Computed values

| Compound | System | Theory | Remark | Fermi-referenced Cu 2p3/2 XPS binding energy calibrated to a single measured peak [eV] | Cu 2p3/2 chemical shift referenced to the substrate's own Cu 2p3/2 line [eV] |
|---|---|---|---|---|---|
| bare Cu(111) slab | surface Cu atom (bonded to 9 Cu, and to O of the adsorbate; 0.1 Å above the adsorbate-free surface's top heavy atom; one of 2 alike) beside intact adsorbed Si(nPr)(OMe)3, surface coverage 0.67 nm⁻² | PBEsol ΔSCF on r2SCAN+rVV10 geometries | its lab check passed, but had no case like this | 932.46 | -0.35 |